First-principles data

compound & space group & system & functional & result \\
\hline
CsK3Ag2SbBi & Pm, #6 & - & PET-MAD-S 1.6 (machine-learned potential) & formation energy -0.46 eV/atom \\
CoNiAl2 & - & (110) film, ~8 Å thick & PBE & density of states within about 0.2 eV of the Fermi level 0.623 states/eV per atom \\
scheelite-type ZrSiO4 & - & neutral Zr-on-Si antisite, 24-atom supercell & PBE & mean outward shift of the defect site's first shell of neighbours 0.268 Å; largest shift of a host atom 0.273 Å \\
ordered ScTa0.5Nb0.5N2 & P-6m2, #187 & (11-20)-oriented surface, 7.7 Å thick layer & PBEsol & work function 2.92 eV \\
2H-TaS2 & P63/mmc & - & PBE & density of states within about 0.2 eV of the Fermi level 0.748 states/eV per atom \\
ordered Ga0.5Al0.5P & P3m1, #156 & (11-20)-oriented surface, 9.6 Å thick layer & HSE06@PBE & electron affinity 3.63 eV \\
InGa2AlO6 & R3 & - & MACE-MPA-0 (machine-learned potential) & elastic constant C44 72.33 GPa; highest zone-centre vibration of the computed cell 644.2 cm⁻¹; energy of mixing from In3AlO6 and Ga3AlO6 in the R3 structure 14.95 meV/atom; Poisson's ratio (Hill average) 0.307; longitudinal speed of sound in a polycrystal 7.014 km/s; transverse speed of sound in a polycrystal 3.704 km/s \\
NbWGe2Si2 & Amm2 & (010) surface, 9.4 Å film & PBE & density of states within about 0.2 eV of the Fermi level 0.576 states/eV per atom \\